Computed values

When YC2 (I4/mmm) is measured, the superconducting temperature is 3.88 K (CaC2 type (C11a), body-centred tetragonal, polycrystal, arc-melted, magnetic susceptibility). At the isotropic Eliashberg theory in r2SCAN level, tetragonal YC2 in I4/mmm shows a T$_{c}$ (isotropic Migdal–Eliashberg) of 3.1 K.